According to r2SCAN, C<sub>3</sub>Ge<sub>3</sub>Si<sub>4</sub> (Cm) (+1.5% biaxial strain in the (100) plane) has a calculated energy band gap of 0.00 eV.

At the HISS level, Rb<sub>2</sub>S<sub>6</sub>Tb<sub>3</sub>Tl (C2/m) (at 0.5 GPa) shows a maximum site-projected spin moment of 5.985 μB.

At the PBE0@PBE level, HfO<sub>14</sub>Y<sub>4</sub>Zr<sub>3</sub> (R-3m) (-1.5% biaxial strain in the (0001) plane) shows a calculated minimum vertical band gap of 5.368 eV.

At the HSEsol level, Fe3CoMn2 (C2/m) (+0.8% biaxial strain in the (001) plane) shows a net magnetization of 2.90 μ_B/atom.

According to r2SCAN, Ni<sub>3</sub>Ti<sub>5</sub> (P4/mmm) (-2.4% biaxial strain in the (001) plane) has a mean density of states in a window of roughly ±0.2 eV centred on E<sub>F</sub> of 0.996 states/eV per atom, a strain energy of 8.626 meV/atom and a half-trace of the in-plane stress tensor (compression negative) of -3.426 GPa.

According to r2SCAN, CCrFe<sub>2</sub>Sn (P4/mmm) has an enthalpy of formation of 0.15 eV atom⁻¹.

At the PBEsol level, CSn<sub>2</sub> (Fm-3m) shows an enthalpy of formation of 1.33 eV atom⁻¹.

According to PBEsol, LiCd2GaSe3S (Cc) has a hole effective mass m<sub>h</sub>* harmonically averaged over directions of 0.347 m0 and an energy difference ΔE with respect to the Cm arrangement having 67% dissimilar-atom pairs of 36.39 meV/atom.

According to PBEsol, orthorhombic antiperovskite OSiSr<sub>3</sub> (+2.25% shear strain between [010] and [001]) (remark: doubtful: the gap is so narrow that the bands may be inverted) has a hole effective mass m<sub>h</sub>* harmonically averaged over directions of 0.169 m0.

At the PBEsol level, Ag<sub>3</sub>AsS<sub>4</sub> (Pmn2<sub>1</sub>) (-1% biaxial strain in the (100) plane) (remark: doubtful: the gap is so narrow that the bands may be inverted) shows a hole effective mass m<sub>h</sub>* harmonically averaged over directions of 0.185 m0.

According to vdW-DF2, Ag<sub>2</sub>Br<sub>2</sub>Cl<sub>2</sub>Mg (Cmmm) has an average electron effective mass of 0.29 m0.

According to SOGGA11, Ge<sub>3</sub>Se<sub>5</sub>Sn<sub>3</sub>Te (P4mm) (+0.8% biaxial strain in the (001) plane) has a mean atomic volume of 24.3 Å³ per atom.

According to PBEsol+DMFT, Ba3SrNi2Sb2O12 (P-4m2) (on the lattice of Ba3SrNi2Bi2O12) has a calculated energy band gap of 0.00 eV.

At the PET-OMat-S (machine-learned potential) level, Al<sub>5</sub>Rh<sub>2</sub>Ta (I4/mmm) shows a bulk modulus B of 142 GPa.

At the r2SCAN level, K3AsP2 (C2/c) (-0.8% uniaxial strain along [100]) (remark: doubtful) shows a hole effective mass m<sub>h</sub>* harmonically averaged over directions of 2.200 m0.

At the PBEsol level, CORb (I4/mmm) shows an average electron effective mass of 0.61 m0.

At the PBEsol level, GeO<sub>4</sub>Ti (I-4) (+0.75% biaxial strain in the (001) plane) shows an average electron effective mass of 2.19 m0.

At the rev-vdW-DF2 level, C<sub>3</sub>Ge<sub>3</sub>Sn<sub>2</sub> (P-6m2) shows an enthalpy of formation of 1.70 eV atom⁻¹.

At the MGGAC level, Co<sub>2</sub>N (P-31m) shows a calculated energy band gap of 0.00 eV.

At the PBEsol level, MnFe5Al6 (P4/mmm) (+3.38% shear strain between [110] and [001]) shows a mean density of states in a window of roughly ±0.4 eV centred on E<sub>F</sub> of 1.081 states/eV per atom, a spin polarization ratio near the Fermi energy of -58.40 %, a maximum site-projected spin moment of 2.084 μB, a strain energy of 6.271 meV/atom and a σ<sub>shear</sub> of 5.022 GPa.

At the HSE06+D3(BJ) level, C10H12Cl2AgN4O2 (P-1, #2) (remark: doubtful: it includes the strain energy of another functional's geometry) shows an enthalpy of formation of -0.16 eV atom⁻¹.

According to PET-OMAD-S (machine-learned potential), ordered Cd<sub>0.6</sub>Hg<sub>0.4</sub>S (Imm2) has a lowest zone-center optical phonon frequency (negative if imaginary) of 22.70 cm⁻¹.

At the MACE-MPA-0 (machine-learned potential) level, HfV<sub>5</sub> (P2/m) (on the lattice of TiV5) shows a bulk modulus B of 159 GPa.

At the M08-SO level, InB2N3 (P63/m) shows a calculated energy band gap of 5.53 eV.

At the r2SCAN level, Ba<sub>2</sub>CaTe<sub>3</sub> (P-3m1) shows a mean atomic volume of 40.0 Å³ per atom.

At the AM05 level, FeMoTi<sub>6</sub> (I4/mmm) (+2.25% uniaxial strain along [001]) shows a calculated energy band gap of 0.00 eV.

At the HSE06 level, YCuSTe (P21/c) shows a calculated minimum vertical band gap of 1.183 eV and a hole effective mass m<sub>h</sub>* harmonically averaged over directions of 0.434 m0.

According to PBEsol, Sn6GeSi3 (R3m) (+1.5% biaxial strain in the (0001) plane) has a mean atomic volume of 29.4 Å³ per atom.

According to PET-MAD-S 1.6 (machine-learned potential), Ag<sub>2</sub>BiGaSe<sub>4</sub> (P-1) (P-1 order) has a bulk modulus B of 37 GPa.

According to SevenNet-0 (machine-learned potential), Al<sub>5</sub>CoNi<sub>4</sub> (P4/mmm) has an elastic constant C<sub>44</sub> of 73.89 GPa, a Hill-averaged Poisson ratio of 0.380, a longitudinal wave velocity of the polycrystalline aggregate of 6.239 km s⁻¹, an aggregate shear-wave velocity V<sub>S</sub> of 2.741 km s⁻¹ and a θ<sub>D</sub> from the mean sound velocity of 403.0 K.

At the r2SCAN level, Ir<sub>4</sub>MgSc (F-43m) (-1% uniaxial strain along [111]) shows a calculated energy band gap of 0.00 eV.

At the PET-OMat-S (machine-learned potential) level, FeSc<sub>2</sub>Si<sub>2</sub> (P4/mbm) shows a mean atomic volume of 16.2 Å³ per atom.